Computed values

With r2SCAN with HSE06 band edges, we obtain for Cu vacancy in LaCuOS in P4/nmm (in the growth that favours it most) a formation energy in the 0 charge state with the Fermi level at the valence band maximum of 0.65 eV and a formation energy in the -1 charge state with the Fermi level at the valence band maximum of 0.69 eV. Calculations on a vanadium atom occupying an Al lattice site in K₃AlAs₂ in P1̄ (Wyckoff 2i, x = 0.17, y = 0.11, z = 0.51, growth conditions giving the defect its lowest formation energy) with r2SCAN+rVV10 with HSE06 band edges yield a defect formation energy with EF halfway between the VBM and CBM of 0.14 eV. With r2SCAN+rVV10, we obtain for NbTe₂ in P6₃/mmc an electron affinity EEA of the free-standing monolayer of 5.10 eV, a net magnetic moment of the monolayer of 1 μB per formula unit, a monolayer thickness t (top to bottom atomic plane) of 3.66 Å, a lattice strain on going from bulk to free-standing monolayer of 0.0 %, a stacking period per layer in the parent crystal of 7.04 Å and a minimum interatomic separation between neighbouring layers of 4.01 Å. Calculations on the (101̄1) surface plane of BaAg₆F₁₂ in R3̄m (terminated by a half-occupied layer of BaF₂, with F beneath, from the bulk band edges) with HSE06 yield an E_vac − E_VBM of 6.45 eV.